Calculated properties

asymmetric 50.1° grain boundary (2 -3 0)/(-2 8 -7) (Σ39) in fcc Ir | LAK + Landauer transport (remark: the same calculation in r2SCAN missed its lab check) | areal resistance 0.625 fΩ m² | mean probability of electron backscattering into the (2 -3 0) grain for incidence from that grain 56.0 % | mean probability of electron backscattering into the (-2 8 -7) grain for incidence from that grain 54.8 % | specific Landauer conductance (per unit area) 0.8869 ×10¹⁵ S/m²
CsCl-type NiAl(110) / 6.9 S atoms nm⁻² / CsCl-type NiAl(110), stack order bottom → top, close-packed rows ∥ | LAK + Landauer transport (remark: the same calculation in r2SCAN missed its lab check on sharp joins of pure metals; an idealized interface) | areal resistance 1.27 fΩ m² | ⟨R⟩, average electron reflection probability 56.6 % | specific Landauer conductance (per unit area) 0.4445 ×10¹⁵ S/m²
(32-52) twin grain boundary in hcp hafnium | PBEsol + spin-orbit coupling + Landauer transport (remark: the same calculation in r2SCAN missed its lab check; a lower structure may exist; may depend on the cell's size) | areal resistance 2.39 fΩ m² | ⟨R⟩, average electron reflection probability 54.9 % | specific Landauer conductance (per unit area) 0.2300 ×10¹⁵ S/m²
[1-100](11-26) symmetric tilt GB (tilt axis, then GB plane) in hcp Ti | PBEsol + Landauer transport (remark: the same calculation in r2SCAN missed its lab check; a lower structure may exist) | areal resistance 1.52 fΩ m² | ⟨R⟩, average electron reflection probability 51.4 % | specific Landauer conductance (per unit area) 0.3394 ×10¹⁵ S/m²
Σ61 (650)[001] symmetric tilt grain boundary in fcc Rh | PBEsol + Landauer transport (remark: the same calculation in r2SCAN missed its lab check; a lower structure may exist; may depend on the cell's size) | areal resistance 0.184 fΩ m² | ⟨R⟩, average electron reflection probability 29.8 % | specific Landauer conductance (per unit area) 1.623 ×10¹⁵ S/m²
bcc W(110)/O/bcc W(110) junction with 45.8 O atoms per nm², stack order bottom → top, close-packed rows ∥ | LAK + Landauer transport (remark: the same calculation in r2SCAN missed its lab check on sharp joins of pure metals; an idealized interface; tunneling, so only an order of magnitude; a lower structure may exist) | areal resistance 237 fΩ m² | ⟨R⟩, average electron reflection probability 99.4 % | specific Landauer conductance (per unit area) 0.004197 ×10¹⁵ S/m²
bcc W(110) / C11b WSi2(110) junction, written bottom/top, 10:4 surface unit cells matched, mismatch strain up to 0.5%, each crystal twisted by 5° from the previous one (close-packed rows) | LAK + Landauer transport (remark: the same calculation in r2SCAN missed its lab check on sharp joins of pure metals; an idealized interface; sensitive to the cell, as the crystal has few channels) | areal resistance 11.2 fΩ m² | mean reflection coefficient for electrons arriving from the bottom W layer 90.9 % | mean interface reflection probability for electrons from the upper WSi2 50.9 % | specific Landauer conductance (per unit area) 0.06340 ×10¹⁵ S/m²
Σ5 (210)[001] symmetric tilt grain boundary in CsCl-type RhAl | r2SCAN + Landauer transport (remark: this method missed its lab check on pure metals' clean boundaries) | areal resistance 3.44 fΩ m² | ⟨R⟩, average electron reflection probability 60.1 % | specific Landauer conductance (per unit area) 0.1748 ×10¹⁵ S/m²
the (11-28)[1-100] symmetric tilt grain boundary in hcp Ru | PBEsol + Landauer transport (remark: the same calculation in r2SCAN missed its lab check) | areal resistance 0.735 fΩ m² | ⟨R⟩, average electron reflection probability 56.1 % | specific Landauer conductance (per unit area) 0.7634 ×10¹⁵ S/m²
asymmetric 22.6° grain boundary (13 -11 3)/(7 13 -9) (Σ13) in CsCl-type RuAl | PBEsol + Landauer transport (remark: the same calculation in r2SCAN missed its lab check on pure metals' clean boundaries) | areal resistance 1.17 fΩ m² | mean probability of electron backscattering into the (13 -11 3) grain for incidence from that grain 61.4 % | mean probability of electron backscattering into the (7 13 -9) grain for incidence from that grain 61.7 % | specific Landauer conductance (per unit area) 0.5275 ×10¹⁵ S/m²
Σ3 (110) twist grain boundary in fcc Ag | r2SCAN + Landauer transport (remark: this method missed its lab check; a lower structure may exist) | areal resistance 0.274 fΩ m² | ⟨R⟩, average electron reflection probability 19.9 % | specific Landauer conductance (per unit area) 0.7261 ×10¹⁵ S/m²
CsCl-type RuAl(110) / 4 atomic planes of hcp Ti(0001) / CsCl-type RuAl(110) junction, lowest layer named first, shared in-plane supercell holding 6:10:6 surface cells, peak strain 1.1%, angle between close-packed rows across the lower interface 19°, across the upper 19° | PBEsol + Landauer transport (remark: the same calculation in r2SCAN missed its lab check on sharp joins of pure metals; an idealized interface) | areal resistance 3.25 fΩ m² | ⟨R⟩, average electron reflection probability 81.6 % | specific Landauer conductance (per unit area) 0.2511 ×10¹⁵ S/m²
Σ75 (7-51)[11-2] symmetric tilt grain boundary in fluorite NiSi2 | PBEsol + Landauer transport (remark: the same calculation in r2SCAN missed its lab check on pure metals' clean boundaries; a lower structure may exist; may depend on the cell's size) | areal resistance 2.80 fΩ m² | ⟨R⟩, average electron reflection probability 61.9 % | specific Landauer conductance (per unit area) 0.2210 ×10¹⁵ S/m²
junction formed by CsCl-type RuSi(110) on bcc Mo(110), written bottom/top, 11:6 surface unit cells matched, mismatch strain up to 1.8%, each crystal twisted by 9° from the previous one (close-packed rows) | PBEsol + Landauer transport (remark: the same calculation in r2SCAN missed its lab check on sharp joins of pure metals; an idealized interface) | areal resistance 3.57 fΩ m² | mean reflection coefficient for electrons arriving from the bottom Mo layer 84.6 % | mean interface reflection probability for electrons from the upper RuSi 51.6 % | specific Landauer conductance (per unit area) 0.1906 ×10¹⁵ S/m²
Σ25 (430)[001] symmetric tilt grain boundary in CsCl-type IrAl | PBEsol + spin-orbit coupling + Landauer transport (remark: the same calculation in r2SCAN missed its lab check on pure metals' clean boundaries; a lower structure may exist; may not be converged) | areal resistance 5.10 fΩ m² | ⟨R⟩, average electron reflection probability 61.0 % | specific Landauer conductance (per unit area) 0.1197 ×10¹⁵ S/m²
Cu-Cu contact between fcc (111) faces with interfacial S at 3 at/nm², listed from the bottom up, close-packed rows parallel, the two leads twinned | PBEsol + Landauer transport (remark: the same calculation in r2SCAN missed its lab check on sharp joins of pure metals; an idealized interface) | areal resistance 0.358 fΩ m² | ⟨R⟩, average electron reflection probability 28.5 % | specific Landauer conductance (per unit area) 0.7967 ×10¹⁵ S/m²
asymmetric 50.1° grain boundary (2 -3 0)/(-2 8 -7) (Σ39) in fluorite CoSi2 | LAK + Landauer transport (remark: the same calculation in r2SCAN missed its lab check on pure metals' clean boundaries; a lower structure may exist) | areal resistance 2.14 fΩ m² | mean probability of electron backscattering into the (2 -3 0) grain for incidence from that grain 63.1 % | mean probability of electron backscattering into the (-2 8 -7) grain for incidence from that grain 63.2 % | specific Landauer conductance (per unit area) 0.2946 ×10¹⁵ S/m²
the C11b MoSi2(110) / 7.1 H atoms per nm² / C11b MoSi2(110) junction, listed from the bottom up, close-packed rows parallel | r2SCAN + Landauer transport (remark: this method missed its lab check on sharp joins of pure metals; an idealized interface; sensitive to the cell, as the crystal has few channels; a lower structure may exist) | areal resistance 13.7 fΩ m² | ⟨R⟩, average electron reflection probability 60.8 % | specific Landauer conductance (per unit area) 0.04425 ×10¹⁵ S/m²
junction with 4 atomic layers of NaCl-type TaN(001) between two hcp Ru(0001) electrodes, lowest layer named first, shared in-plane supercell holding 15:10:15 surface cells, peak strain 1.8%, angle between close-packed rows across the lower interface 4°, across the upper 4° | r2SCAN + Landauer transport (remark: this method missed its lab check on sharp joins of pure metals; an idealized interface) | areal resistance 5.79 fΩ m² | ⟨R⟩, average electron reflection probability 90.7 % | specific Landauer conductance (per unit area) 0.1566 ×10¹⁵ S/m²
the Σ11 (113)[1-10] symmetric tilt grain boundary in fcc Au | LAK + Landauer transport (remark: the same calculation in r2SCAN missed its lab check) | areal resistance 0.0627 fΩ m² | ⟨R⟩, average electron reflection probability 5.22 % | specific Landauer conductance (per unit area) 0.8321 ×10¹⁵ S/m²
the CsCl-type IrAl(110) / about 10 Å of melt-quenched TiN / CsCl-type IrAl(110) junction, the lowest in energy of 3 small samples, listed from the bottom up, close-packed rows parallel | PBEsol + Landauer transport (remark: the same calculation in r2SCAN missed its lab check on sharp joins of pure metals; a learned potential made the glass) | areal resistance 14.1 fΩ m² | ⟨R⟩, average electron reflection probability 82.0 % | specific Landauer conductance (per unit area) 0.05828 ×10¹⁵ S/m²
asymmetric 107° (3 1 -7)/(-1 -5 7) GB in C54-phase TiSi2, a shortest, c longest | PBEsol + Landauer transport (remark: the same calculation in r2SCAN missed its lab check on pure metals' clean boundaries; a form of nearly equal energy has another resistance) | areal resistance 1.98 fΩ m² | ⟨R⟩, average electron reflection probability 54.5 % | specific Landauer conductance (per unit area) 0.2754 ×10¹⁵ S/m²
fcc Au(111) / bcc Mo(110) junction, bottom-up layer order, 14:15 surface-cell ratio, up to 1% applied strain, close-packed rows parallel | PBEsol + Landauer transport (remark: the same calculation in r2SCAN missed its lab check; an idealized interface) | areal resistance 1.81 fΩ m² | mean reflection coefficient for electrons arriving from the bottom Au layer 57.9 % | ⟨R⟩ for electrons impinging from the top Mo lead 70.6 % | specific Landauer conductance (per unit area) 0.3556 ×10¹⁵ S/m²
hcp Ru(0001) / B20 PtAl(001) junction, written bottom/top, 15:4 surface unit cells matched, mismatch strain up to 1%, each crystal twisted by 7° from the previous one (close-packed rows) | LAK + Landauer transport (remark: the same calculation in r2SCAN missed its lab check on sharp joins of pure metals; an idealized interface; sensitive to the cell, as the crystal has few channels) | areal resistance 8.60 fΩ m² | mean reflection coefficient for electrons arriving from the bottom Ru layer 94.9 % | mean interface reflection probability for electrons from the upper PtAl 54.7 % | specific Landauer conductance (per unit area) 0.08696 ×10¹⁵ S/m²
antiphase boundary on (0 1 1) with displacement vector 1/2[1 0 0] in fluorite AuAl2 | r2SCAN + Landauer transport (remark: this method missed its lab check on pure metals' clean boundaries) | areal resistance 0.630 fΩ m² | ⟨R⟩, average electron reflection probability 31.1 % | specific Landauer conductance (per unit area) 0.4934 ×10¹⁵ S/m²
the Σ5 (310) twin boundary in B20 CoSi | PBEsol + Landauer transport (remark: the same calculation in r2SCAN missed its lab check on pure metals' clean boundaries; sensitive to the cell, as the crystal has few channels) | areal resistance 30.0 fΩ m² | ⟨R⟩, average electron reflection probability 69.3 % | specific Landauer conductance (per unit area) 0.02306 ×10¹⁵ S/m²
the CsCl-type RhAl(110) / 4 atomic planes of bcc Ta(110) / CsCl-type RhAl(110) junction, listed from the bottom up, matched at 4:6:4 surface cells, strained by up to 2.7%, each crystal's close-packed rows turned from the last one's by 16° then 16° | r2SCAN + Landauer transport (remark: this method missed its lab check on sharp joins of pure metals; an idealized interface) | areal resistance 7.94 fΩ m² | ⟨R⟩, average electron reflection probability 77.3 % | specific Landauer conductance (per unit area) 0.09737 ×10¹⁵ S/m²
Ru/Ir interphase boundary with (0001)_hcp and (111)_fcc contact planes, the lowest in energy of 3 small samples, listed from the bottom up, strained by up to 0.3%, close-packed rows parallel, with about 50% of the atoms exchanged at random between the two interfacial planes | PBEsol + Landauer transport (remark: the same calculation in r2SCAN missed its lab check on sharp joins of pure metals; the mixing is imposed, and needn't be stable) | areal resistance 0.314 fΩ m² | mean reflection coefficient for electrons arriving from the bottom Ru layer 31.7 % | ⟨R⟩ for electrons impinging from the top Ir lead 40.2 % | specific Landauer conductance (per unit area) 1.145 ×10¹⁵ S/m²
Σ49 (9-14)[11-2] symmetric tilt grain boundary in bcc Ta | LAK + Landauer transport (remark: the same calculation in r2SCAN missed its lab check; may include another fault beside the boundary; may depend on the cell's size) | areal resistance 1.77 fΩ m² | ⟨R⟩, average electron reflection probability 74.7 % | specific Landauer conductance (per unit area) 0.4217 ×10¹⁵ S/m²
bcc-Mo(110)/fcc-Cu(111) interface at an interfacial O coverage of 2.6 atoms nm⁻², written bottom/top, 11:14 surface unit cells matched, mismatch strain up to 1.7%, each crystal twisted by 4° from the previous one (close-packed rows) | LAK + Landauer transport (remark: the same calculation in r2SCAN missed its lab check on sharp joins of pure metals; an idealized interface) | areal resistance 1.27 fΩ m² | mean reflection coefficient for electrons arriving from the bottom Mo layer 58.1 % | ⟨R⟩ for electrons impinging from the top Cu lead 58.7 % | specific Landauer conductance (per unit area) 0.4612 ×10¹⁵ S/m²
antiphase boundary on (1 1 1) with displacement vector 1/2[1 -1 0] in L12 Al3Sc | r2SCAN + Landauer transport (remark: this method missed its lab check on pure metals' clean boundaries) | areal resistance 1.16 fΩ m² | ⟨R⟩, average electron reflection probability 38.8 % | specific Landauer conductance (per unit area) 0.3335 ×10¹⁵ S/m²
bcc Mo(110) / 7.5 F atoms per nm² / CsCl-type NiAl(110) junction, written bottom/top, 9:6 surface unit cells matched, mismatch strain up to 2.5%, each crystal twisted by 16° from the previous one (close-packed rows) | LAK + Landauer transport (remark: the same calculation in r2SCAN missed its lab check on sharp joins of pure metals; an idealized interface; a lower structure may exist) | areal resistance 2.56 fΩ m² | mean reflection coefficient for electrons arriving from the bottom Mo layer 73.5 % | mean interface reflection probability for electrons from the upper NiAl 72.8 % | specific Landauer conductance (per unit area) 0.2860 ×10¹⁵ S/m²